Simulation summary

1. Al3 Hf2 Zr2 (Cmmm, No. 65), neutral Al-site vacancy (VAl), relative to the pure elements, supercell of 28 atoms: GGA-PBEsol ΔE<sub>f</sub> 2.89 eV
2. alpha-cristobalite GeO2 (P41212), neutral H interstitial, 24-atom cell, O-rich: MACE-MPA-0 (machine-learned potential) ΔE<sub>f</sub> 0.39 eV
3. Co1 Pt9 Sn2 (P4/mmm, No. 123), neutral Pt-on-Sn antisite defect (PtSn), relative to the pure elements, supercell of 24 atoms: GGA-PBEsol (remark: not the ground state) ΔE<sub>f</sub> 1.68 eV
4. Cd3 Hg3 Se1 Te5 (P3m1, No. 156), neutral native Hg interstitial (Hg<sub>i</sub>), relative to the pure elements, supercell of 36 atoms: MACE-MPA-0 (machine-learned potential) ΔE<sub>f</sub> 0.85 eV